Computed values

an O vacancy with added 2 H near the interface of SiO2 on the polar faces of 4H-SiC, 0.9 Å into the amorphous SiO2 from interface 1, the Si face, (0001), of 4H-SiC against SiO2; HSE06 hybrid DFT (remark: one site in one model; not checked against measurements); passivation energy (negative if exothermic) relative to molecular H2, for EF at the 4H-SiC mid-gap: -0.10 eV